Simulation summary

| compound | case | theory | remark | C_Q(⁷¹Ga) [MHz] | asymmetry parameter of the nuclear quadrupole interaction |
|---|---|---|---|---|---|
| amorphous InGaZnO<sub>4</sub> with a low mass density of 4.75 g cm⁻³ | Ga atom (bonded to 4 O; 3.88 Å from the defect) at an O vacancy holding one H (charge +1; as H on metal; the missing O was bonded to 2 In and 1 Ga; nearest metals Ga at 1.7 Å, In at 2.0 Å, In at 2.4 Å, Ga at 3.3 Å and Zn at 3.8 Å) | r2SCAN meta-GGA | such values missed their lab check; a learned potential made the glass | 22.1 | 0.80 |